Simulation summary

When Hg3S2Te in C2 (C2 site ordering, fraction of unlike pairs = 13%) is calculated with PBE+D3(BJ), the total energy with respect to the C2 configuration with 27% unlike-atom pairs is -3.047 meV atom⁻¹.